First-principles data

tetragonal K2CdSiSe4 (I-4) | WC | conduction-band effective mass 0.27 m_e
LiBaBi (P-6m2) | rSCAN | conduction-band effective mass 0.12 m_e
orthorhombic MgGaAlO4 (Imma) | AM05 | conduction-band effective mass 0.32 m_e
2H-SiC (P6_3mc), -1% uniaxial deformation along [0001] | DFT-LDA | conduction-band effective mass 0.35 m_e; vs experimental value: unstrained SiC (α, P63mc): electron mass 0.6 m_e (averaged effective mass)
hexagonal Ca3SeTe2 (P-6m2) | TASK | conduction-band effective mass 0.52 m_e
monoclinic Sc4In3N7 (Cm) | DFT (PBE) | conduction-band effective mass 0.74 m_e
hexagonal InGaSe2 (P-6m2), -1.6% equibiaxial strain in (0001) | PBEsol+D3(BJ) | conduction-band effective mass 0.10 m_e
monoclinic NaOH (P2_1/m), +1.5% equibiaxial strain in (010) | DFT (PBEsol) | conduction-band effective mass 0.47 m_e
tetragonal TaSbO5 (I4mm), pressurized to 2.5 GPa | DFT (r2SCAN) (remark: doubtful) | conduction-band effective mass 1.22 m_e
Ag2LiScCl6 (Fm-3m), at 6 GPa | DFT (r2SCAN) | conduction-band effective mass 0.36 m_e
cubic TiO2 (Fm-3m), at the lattice parameters of HfO2 | DFT (PBE) | conduction-band effective mass 0.93 m_e; vs experimental value: unstrained TiO2 (anatase, I41/amd): electron mass 1 m_e (smallest effective mass, slightly oxygen-deficient)
LaTiNO2 (I212121) | DFT (PBEsol) | conduction-band effective mass 1.09 m_e